{"compound": "PtMo", "space_group": "#187", "method": "HSE06", "mean atomic volume [Å^3/atom]": 15.0}
{"compound": "IrVHf₂O₈", "space_group": "#35", "method": "r²SCAN", "mean atomic volume [Å^3/atom]": 11.4}